| Formula | Space group | System | Theory | Remark | Result |
|---|---|---|---|---|---|
| Ti$_{3}$Co$_{5}$ | Cmmm, orthorhombic | Mo substitutional on Ti (MoTi) (8-fold site), 1 in 12 | r2SCAN meta-GGA | - | DOS within ~0.4 eV of E$_{F}$ 0.587 states/eV per atom; electron spin polarization in an energy window around E$_{F}$ 11.90 %; total spin moment m$_{s}$ of the cell 8.867 Bohr magnetons; maximum site-projected spin moment 1.255 Bohr magnetons |
| V$_{2}$Ti$_{2}$O$_{7}$ | C2/m, monoclinic | Nb substitutional on Ti ($\mathrm{Nb_{Ti}}$), 1 in 6 | r2SCAN+rVV10 | - | total spin moment m$_{s}$ of the cell 13 Bohr magnetons; maximum site-projected spin moment 1.886 Bohr magnetons |
| NbPd8 | I4/mmm | (100) surface, 16.5 Å film | r2SCAN+D3(BJ)-ATM | - | WF 4.70 eV |
| Nb$_{4}$VC$_{2}$N$_{3}$ | P3m1, trigonal | neutral C vacancy ($\mathrm{Vac_{C}}$) (next to 3 Nb and 3 V), 40-atom cell | GAM | - | DOS within ~0.4 eV of E$_{F}$ 0.488 states/eV per atom |
| CsCrTe$_{2}$ | R$\bar{3}$m, rhombohedral | neutral Te-on-Cr antisite defect (TeCr), 28-atom cell, from the pure elements | r2SCAN meta-GGA | - | defect formation enthalpy ΔH$_{f}$ 2.27 eV |
| K$_{2}$CdSbH | P2$_{1}$/m, monoclinic | (010) face, 9.6 Å film | DFT (PBEsol) | - | calculated lowest direct bandgap 1.439 eV |
| Ti$_{7}$Rh | Immm, orthorhombic | (100) face, 7.7 Å film | vdW-DF2 | - | DOS within ~0.2 eV of E$_{F}$ 1.531 states/eV per atom |
| Sc2Se | Pnma | (100) surface, 10.8 Å film | r2SCAN+D3(BJ)-ATM | - | surface energy σ 1.11 J m-2 |
| RuLaBa2O6 | No. 148 | Na(Ba) defect, substitution level 1/6 | HSE12 | not the ground state; doubtful | calculated max. energy gap near E$_{F}$ 0.798 eV |
| SrCuO$_{2}$ | Cmcm, orthorhombic | Re substitutional on Cu (ReCu), 1 in 8 | PET-OMat-S (machine-learned potential) | - | energy of substitution 0.37 eV |
| VPtS$_{4}$ | C2/m, monoclinic | neutral Pt vacancy ($\mathrm{Vac_{Pt}}$), 36-atom cell | r2SCAN+D3(BJ) | - | average outward displacement of the defect's nearest neighbors -0.076 angstrom; largest atomic shift in the host crystal 0.576 angstrom |
| Sc$_{3}$Si | Pnma, orthorhombic | - | HSEsol | - | DOS within ~0.4 eV of E$_{F}$ 0.780 states/eV per atom |
| La$_{2}$AlSi | P2$_{1}$/m, monoclinic | - | PET-MAD-S 1.6 (machine-learned potential) | - | average volume per atom 27.5 Å3/atom |
| CeNi2As2 | P4/nmm | (100) surface, 6.3 Å film | DFT (PBEsol) | - | WF 4.03 eV |
| yttrium chromite (YCrO$_{3}$) | Pnma, orthorhombic | (001) face, 5.2 Å film | r2SCAN meta-GGA | not the ground state | maximum site-projected spin moment 2.806 Bohr magnetons |
| MgY$_{2}$F$_{8}$ | C2/m, monoclinic | (010) face, 10.5 Å film | HISS | - | conduction band minimum below the vacuum level 1.51 eV |